Simulation summary

According to GGA-PBEsol, ZrTaAg [P4/nmm] has a bulk modulus of 144 GPa.
According to HSE, Ba2Cu3Ga [Pmm2] has a bulk modulus of 34 GPa.
According to PET-OMAD-S (machine-learned potential), Al4PAs3 [R3m] has a bulk modulus of 71 GPa.
At the MACE-MPA-0 (machine-learned potential) level, RuRh4Al5 [P4/mmm] shows a bulk modulus of 203 GPa.
According to HSE, CoNi5Al2 [I4/mmm] (remark: doubtful) has a bulk modulus of 184 GPa.
At the GGA-PBEsol level, HgZnSSe [P63mc] shows a bulk modulus of 62 GPa.
According to GGA-PBEsol, LiCdTeI [R3m] has a bulk modulus of 24 GPa.
At the rVV10 level, InAl2GaTeSe3 [Cm] shows a bulk modulus of 27 GPa.
At the MACE-MPA-0 (machine-learned potential) level, SrCaAlTaO6 [F-43m] shows a bulk modulus of 166 GPa.
At the HSE level, La2ZnSn [Pmm2] shows a bulk modulus of 48 GPa.
At the PET-OMAD-S (machine-learned potential) level, W3Zn2CdGa6 [Fmmm] shows a bulk modulus of 153 GPa.
At the GGA-PBEsol level, InGa3Sb2As2 [Amm2] shows a bulk modulus of 55 GPa.
At the GGA-PBEsol level, Rh2CdIn [P4/mmm] shows a bulk modulus of 169 GPa.
At the HSE level, VNiSi [P63/mmc] shows a bulk modulus of 226 GPa.
According to PET-MAD-S 1.6 (machine-learned potential), InBSb2 [P-4m2] has a bulk modulus of 62 GPa.
According to GGA-PBEsol, SrCuSi3 [I4mm] has a bulk modulus of 87 GPa.